DFT results

Within vdW-DF2, N2H4 on p(2×2)-O/Ir(111), 0.25 ML O in fcc hollows (undissociated, 0.98 molecules/nm²) is found to have a shortest N_ads–Ir_surf bond distance of 2.23 Å.

Within rev-vdW-DF2, NO on the Si-terminated IrSi(011) surface (axes b < a < c) is found to have a smallest bond length between N of the adsorbate and Ir of the surface of 2.00 Å, a smallest bond length between O of the adsorbate and Si of the surface of 1.80 Å and a length of the N–O bond in the adsorbed state of 1.37 Å.